First-principles data

- WCo2Pt (space group I-4m2, tetragonal): SevenNet-l3i5 (machine-learned potential) (remark: without LO-TO splitting) ω_max(Γ) 232 1/cm
- TiCo4Au (space group F-43m, cubic), Pt_Au defect, on 1 of 4 sublattice sites: DFT (PBEsol) (remark: doubtful: two programs disagree under PBEsol) total spin magnetic moment of the cell 18.89 μB
- Sc4IrNi2Zn (space group R-3m): AM05 electronic DOS in a window of about ±0.4 eV centered on the Fermi energy 0.671 states/eV per atom
- WRh3 (space group P63/mmc), Ni substituting for Rh, 1 in 18: HSE06 hybrid DFT electronic DOS in a window of about ±0.4 eV centered on the Fermi energy 0.525 states/eV per atom
- Ga7Te10 (space group R32, rhombohedral), Ag_Ga defect (site 1 of 3), on 1 of 14 sublattice sites: r2SCAN meta-GGA unit-cell edge length a 14.70 Å, length of lattice vector c 17.84 Å, average bond length at the dopant site (4 nearest neighbors) 2.730 Å, change in average atomic volume 0.274 %
- W2VSnS8 (space group Imm2): r2SCAN meta-GGA (remark: doubtful: it includes the strain energy of another functional's geometry) E_form -0.67 eV atom⁻¹
- MgLaGa2Al (space group I-4m2, tetragonal), Mg_Ga^{×} defect, simulation box of 25 atoms: r2SCAN meta-GGA electronic DOS in a window of about ±0.4 eV centered on the Fermi energy 0.371 states/eV per atom
- tetragonal WO3 (space group P4/ncc), Hf substituting for W, 1 in 8: DFT-LDA (remark: doubtful: the moment doesn't fit the electron count, so bands are partly filled on this k-mesh) total spin magnetic moment of the cell 0.566 μB, highest spin moment of any atom 0.074 μB
- ScPd14Zn (space group P4/mmm, tetragonal), V_Pd^{×} defect (site 4 of 5), 32-atom cell, chemical potentials of the pure elements: SevenNet-0 (machine-learned potential) formation energy E_f 1.04 eV
- CoCu6Al (11-20) surface (space group R-3m, rhombohedral), slab thickness = 4.0 Å: HISS theoretical Eg 0.00 eV
- Hf2VTa2C5 (space group Cm, monoclinic): r²SCAN+SOC electronic DOS in a window of about ±0.4 eV centered on the Fermi energy 0.308 states/eV per atom
- WSnS2Se2 (space group Cm): r²SCAN+rVV10 E_form -0.33 eV atom⁻¹
- Sn3S5Se (space group P31m, trigonal), nanosheet, 2-layer stack: r²SCAN+D3(BJ) (remark: doubtful) CBM depth below vacuum 5.08 eV
- Sn3Si5C6Ge2 (space group P1, triclinic), Sb_Si defect (site 5 of 5), on 1 of 10 sublattice sites: DFT (PBEsol) (remark: doubtful: the cells may differ in a second way, such as a distortion that only some of them made, so their differences needn't come from the stated change) electronic DOS in a window of about ±0.4 eV centered on the Fermi energy 0.152 states/eV per atom
- Rh6Al6SiGe2 (space group R-3): DFT (PBEsol) electronic DOS in a window of about ±0.4 eV centered on the Fermi energy 0.401 states/eV per atom, VRH shear modulus G 75.31 GPa, Young's modulus (Voigt–Reuss–Hill average) 197.4 GPa, max. Γ phonon freq. (computed cell) 363.7 1/cm, alloy formation enthalpy from the P-3m1 parent compounds Rh2Al2Si and Rh2Al2Ge 0.690 meV/atom, νH 0.310
- Zr4CoCu3 (space group Pmm2, orthorhombic), V_Zr^{×} defect (next to 7 Cu), 32-atom cell, chemical potentials of the pure elements: SevenNet-l3i5 (machine-learned potential) formation energy E_f 2.04 eV
- RuNi2Cu (110) surface (space group P4/mmm, tetragonal), slab thickness = 7.3 Å: r2SCAN meta-GGA surface energy 2.52 J/m2
- Sc3Au2AlZn3 (space group Cm, monoclinic): BLYP (remark: doubtful: it includes the strain energy of another functional's geometry) alloy formation enthalpy from the C2/m parent compounds Sc3Au2Zn4 and Sc3Au2Al4 -16.86 meV/atom
- CsB3H3 (space group Fm-3m, cubic), V_B^{×} defect, simulation box of 28 atoms: HSE06 hybrid DFT (remark: doubtful) theoretical widest gap in the density of states around EF 1.490 eV
- Mg5Hf3 (space group P4/mmm), (110) surface, 6.6 Å film: WC (remark: doubtful: it includes the strain energy of another functional's geometry) surface energy 1.36 J/m2
- Nb2Mn2Ru2AlGa (space group P-4m2, tetragonal): r2SCAN meta-GGA electronic DOS in a window of about ±0.4 eV centered on the Fermi energy 0.638 states/eV per atom, degree of spin polarisation around EF -90.22 %, highest spin moment of any atom 1.262 μB
- BaMg6Sn2 (space group P4/mmm, tetragonal): DFT (PBEsol) electronic DOS in a window of about ±0.4 eV centered on the Fermi energy 0.341 states/eV per atom
- CCOC (100) surface (space group I4/mmm, tetragonal), slab thickness = 9.6 Å: DFT (PBEsol) surface energy 0.90 J/m2
- ZrMo4 (space group I4/m), (100) surface, 10.7 Å film: SG4 electronic DOS in a window of about ±0.2 eV centered on the Fermi energy 0.898 states/eV per atom